Computed values

## SnPbGe5Se5Te2 (Imm2)
LAK results
remark: doubtful: it includes the strain energy of another functional's geometry
energy of mixing from Sn2Ge5Se5Te2 and Pb2Ge5Se5Te2 in the Imm2 structure: -2.425 meV/atom